DFT results

Mn8LiCo15Si8 (F-43m) by r²SCAN → DOS near EF (about ±0.4 eV) 0.361 states/eV per atom, DOS spin polarization near EF 59.24 %, maximum atom-resolved spin moment 3.199 μB
hexagonal Mn₂Ge (manganese germanide) (P6₃/mmc, #194) by GGA-PBEsol → volume per atom 12.1 Å^3/atom
tetragonal Mg-Sc-Ag compound Mg₂Sc₃Ag (P4/mmm, #123), substitutional lithium impurity at the silver site, 11.1% Li by rVV10 → DOS near EF (about ±0.4 eV) 1.142 states/eV per atom
Cd3Zn3S2Se4 (Pm), neutral Zn vacancy (site 2 of 3), 24-atom cell, from the pure elements by r2SCAN+D3(BJ) → energy of formation 3.79 eV
monoclinic Cs₃K₂CuSb₂ (cesium potassium copper antimonide) (C2/m, #12) by HSE → volume per atom 40.9 Å^3/atom
tetragonal Y₂Sc₂Ge₂N (I4/mmm, #139) by PET-OMAD-S (machine-learned potential) → bulk modulus K 92 GPa
SnGeSi10 (Pmm2), As substituting for Si (site 7 of 10), 1 in 20 by GFN1-xTB (tight binding) → theoretical electronic gap between occupied and empty levels 0.000 eV
AmP (Fm-3m), neutral Am vacancy, 32-atom cell by GGA-PBEsol → DOS near EF (about ±0.4 eV) 2.108 states/eV per atom, DOS spin polarization near EF 89.85 %, cell spin magnetic moment 87.21 μB, maximum atom-resolved spin moment 5.676 μB
lanarkite-type dilead molybdate, substitutional tungsten impurity at the molybdenum site, 25% W by HSE → length of lattice vector a 14.34 angstrom, cell parameter along the b axis 5.871 angstrom, cell parameter along the c axis 7.460 angstrom, mean distance between the dopant and its 4 nearest neighbours 1.773 angstrom, atomic volume change ΔΩ/Ω0 0.234 %
Tl2ReBr6 (C2/m), sheet, 2 layers by rVV10 (remark: not the ground state) → maximum atom-resolved spin moment 2.061 μB
orthorhombic Rb-Na-Bi compound RbNa₂Bi (Pmmn, #59) by LDA (remark: doubtful: it includes the strain energy of another functional's geometry) → formation enthalpy -0.40 eV per atom
monoclinic barium metatantalate (BaTa₂O₆) (C2/m, #12) by HSE → length of lattice vector a 9.992 angstrom, cell parameter along the b axis 3.902 angstrom, cell parameter along the c axis 7.882 angstrom, density 6.991 g/cm^3, average nearest-neighbor distance 1.964 angstrom, conventional unit-cell parameter β 113.0 degrees; vs expt.: BaTa2O6 (hexagonal, P6/mmm): density = 7.65 g/cm³ (experimental density)
monoclinic Mg-In-Sn compound Mg₅In₂Sn₂ (C2/m, #12), (001)-oriented surface, 12.4 Å film by SOGGA (remark: doubtful: it includes the strain energy of another functional's geometry) → surface energy 0.70 J m⁻²
triclinic SnGe₇SeTe₇ (P1, #1), neutral selenium on the tellurium site (site 6 of 7), 32-atom cell by PBEsol0 → theoretical max. energy gap near EF 0.770 eV, theoretical electronic gap between occupied and empty levels 0.770 eV
triclinic In₄Ga₃As₂Sb₅ (P1, #1), neutral arsenic vacancy (next to 4 Ga and 2 In), 28-atom cell, from the pure elements by HSE (remark: doubtful: it includes the strain energy of another functional's geometry) → energy of formation 0.35 eV
trigonal Rh₃Ge₂ (rhodium germanide) (P3̄m1, #164) by WC (remark: doubtful) → DOS near EF (about ±0.4 eV) 0.323 states/eV per atom